Ho3CuGeS7 (#173)
functional: r2SCAN
largest shear thickness coupling k2: 27.3 %
largest clamped film e31f: 1.80 C/m²
largest harvesting figure: 17.1 GPa

LaTiSbO6 (#149)
functional: r2SCAN
largest shear thickness coupling k2: 0.3 %
largest clamped film e31f: 0.42 C/m²
largest harvesting figure: 0.88 GPa

rhombohedral CsGeCl3 (R3m)
functional: r2SCAN+rVV10 and r2SCAN
largest shear thickness coupling k2: 3.7 %
largest clamped film e31f: 0.14 C/m²
largest harvesting figure: 0.22 GPa

indium tantalate (#30)
functional: r2SCAN
largest shear thickness coupling k2: 19.9 %
largest clamped film e31f: 1.80 C/m²
largest harvesting figure: 16.0 GPa

CdZn3O4 (P3m1)
functional: r2SCAN
largest shear thickness coupling k2: 16.2 %
largest clamped film e31f: 1.26 C/m²
largest harvesting figure: 16.8 GPa

MgInAlF6 (#149)
functional: r2SCAN
largest shear thickness coupling k2: 3.1 %
largest clamped film e31f: 0.35 C/m²
largest harvesting figure: 1.6 GPa

AgAlSiO4 (#82)
functional: r2SCAN
largest shear thickness coupling k2: 2.9 %
largest clamped film e31f: 0.30 C/m²
largest harvesting figure: 1.7 GPa

LaTaN3 (#8)
functional: r2SCAN
largest shear thickness coupling k2: 23.4 %
largest clamped film e31f: 2.73 C/m²
largest harvesting figure: 21.2 GPa

Bi2NbO5F (Pca21)
functional: r2SCAN
largest shear thickness coupling k2: 47.7 %
largest clamped film e31f: 4.79 C/m²
largest harvesting figure: 18.4 GPa

HgBeS2 (#8)
functional: r2SCAN
largest shear thickness coupling k2: 3.5 %
largest clamped film e31f: 0.57 C/m²
largest harvesting figure: 2.8 GPa

AgB3O5 (#33)
functional: r2SCAN
largest shear thickness coupling k2: 2.3 %
largest clamped film e31f: 0.65 C/m²
largest harvesting figure: 6.0 GPa

WMo3Se8 (#187)
functional: r2SCAN+rVV10 and r2SCAN
largest shear thickness coupling k2: 0.0 %
largest clamped film e31f: 0.05 C/m²
largest harvesting figure: 0 GPa

K3Co2F7 (#5)
functional: r2SCAN+U and HSE06
largest shear thickness coupling k2: 0.0 %
largest clamped film e31f: 0.02 C/m²
largest harvesting figure: 0.01 GPa

Hf3O3N2 (#8)
functional: r2SCAN
largest shear thickness coupling k2: 0.5 %
largest clamped film e31f: 0.31 C/m²
largest harvesting figure: 0.56 GPa

MgGaON (Pca21)
functional: r2SCAN
largest shear thickness coupling k2: 8.3 %
largest clamped film e31f: 0.97 C/m²
largest harvesting figure: 12.1 GPa

In2Se2S (I41md)
functional: r2SCAN+rVV10 and r2SCAN
largest shear thickness coupling k2: 2.3 %
largest clamped film e31f: 0.19 C/m²
largest harvesting figure: 0.5 GPa

trigonal selenium (#152)
functional: r2SCAN+rVV10 and r2SCAN
largest shear thickness coupling k2: 38.0 %
largest clamped film e31f: 0.77 C/m²
largest harvesting figure: 5.9 GPa

potassium bromate (#160)
functional: r2SCAN
largest shear thickness coupling k2: 15.0 %
largest clamped film e31f: 0.27 C/m²
largest harvesting figure: 0.93 GPa

MgCdSeS (#160)
functional: r2SCAN+rVV10 and r2SCAN
largest shear thickness coupling k2: 4.1 %
largest clamped film e31f: 0.30 C/m²
largest harvesting figure: 1.3 GPa

zinc-blende AlAs (F-43m)
functional: r2SCAN
largest shear thickness coupling k2: 0.1 %
largest clamped film e31f: 0.07 C/m²
largest harvesting figure: 0.1 GPa

SrCaZnP2 (Cmc21)
functional: r2SCAN
largest shear thickness coupling k2: 9.7 %
largest clamped film e31f: 0.91 C/m²
largest harvesting figure: 6.2 GPa

Y3ReO7 (C2221)
functional: r2SCAN and HSE06
largest shear thickness coupling k2: 0.0 %
largest clamped film e31f: 0.06 C/m²
largest harvesting figure: 0.03 GPa

NiFeO3 (#146)
functional: r2SCAN+U and HSE06
largest shear thickness coupling k2: 1.0 %
largest clamped film e31f: 0.60 C/m²
largest harvesting figure: 2.4 GPa

bismuth orthosilicate (#220)
functional: r2SCAN
largest shear thickness coupling k2: 0.1 %
largest clamped film e31f: 0.09 C/m²
largest harvesting figure: 0.1 GPa

La3ScO6 (#36)
functional: r2SCAN
largest shear thickness coupling k2: 1.4 %
largest clamped film e31f: 0.36 C/m²
largest harvesting figure: 0.85 GPa

Co5GaS8 (#216)
functional: r2SCAN+U and HSE06
largest shear thickness coupling k2: 0.4 %
largest clamped film e31f: 0.18 C/m²
largest harvesting figure: 0.27 GPa

Sr4BiAsO (#107)
functional: r2SCAN+rVV10 and r2SCAN
largest shear thickness coupling k2: 1.7 %
largest clamped film e31f: 0.26 C/m²
largest harvesting figure: 0.51 GPa

Zn3In2S6 (#156)
functional: r2SCAN+rVV10 and r2SCAN
largest shear thickness coupling k2: 1.5 %
largest clamped film e31f: 0.11 C/m²
largest harvesting figure: 0.1 GPa

Gd2Ge2O7 (P1)
functional: r2SCAN and HSE06
largest shear thickness coupling k2: 11.1 %
largest clamped film e31f: 1.39 C/m²

MgHgTe2 (R3m)
functional: r2SCAN+rVV10 and r2SCAN
largest shear thickness coupling k2: 1.1 %
largest clamped film e31f: 0.18 C/m²
largest harvesting figure: 0.3 GPa

In5As3S3 (#25)
functional: r2SCAN+rVV10 and r2SCAN
largest shear thickness coupling k2: 5.2 %
largest clamped film e31f: 0.30 C/m²
largest harvesting figure: 0.9 GPa

Ca2YSbO6 (#146)
functional: r2SCAN
largest shear thickness coupling k2: 5.9 %
largest clamped film e31f: 0.96 C/m²
largest harvesting figure: 5.9 GPa